Simulation summary

[PBEsol] La2Pt3Ag3 in Amm2, +2.4% biaxial strain in the (001) plane: calculated band gap = 0.00 eV
[r²SCAN] BaSiS₃ in C2/m: electron effective mass = 0.74 m_e
[PBEsol] Ga₃Al₂As₅ in I4̄m2, -1.5% strain applied along the [100] axis: hole mass (harmonic mean over directions) = 0.144 m_e, energy relative to the unstrained cell = 1.875 meV/atom, uniaxial stress, positive in tension = -1.702 GPa
[r²SCAN] BeCdHgSe₃ in P3m1: hole mass (harmonic mean over directions) = 0.218 m_e
[r²SCAN+rVV10] NbNiSi₃ in Cmmm, +1.6% strain applied along the [001] axis: calculated band gap = 0.00 eV
[MACE-MPA-0 (machine-learned potential)] UCu₂Si₂ in P4/nmm: elastic constant C11 = 193.4 GPa, elastic constant C12 = 80.34 GPa, elastic constant C13 = 107.9 GPa, elastic constant C33 = 160.6 GPa, elastic constant C44 = -8.09 GPa
[HSE06] Na₅LiSbAs in R3m: calculated band gap = 0.52 eV
[PET-OMat-S (machine-learned potential)] Hf₂Ir₂Co₂InGa in P4̄m2, ordered P4̄m2 structure with 100% unlike-atom pairs: volume = 15.7 Å³/atom